Calculated properties

Crystal  Space group  Case  Functional  Remark  Substitution energy E_sub [eV]
ilmenite CdSnO3  R-3  In substituting for Cd, 1 in 8  r2SCAN+D3(BJ)-ATM  -  -0.20
ordered Sn₀.₁Ge₀.₉  I4̄m2  Si atom occupying a Sn lattice site (Si_Sn), substituted fraction x = 1/5  r2SCAN  -  -0.22
rock-salt InN  Fm-3m  Ag substituting for In, 1 in 16  HSE06  doubtful: it includes the strain energy of another functional's geometry  3.91
GaCr₂C MAX phase  P6₃/mmc  Li atom occupying a Ga lattice site (Li_Ga), substituted fraction x = 1/8  PET-OMat-S (machine-learned potential)  -  0.64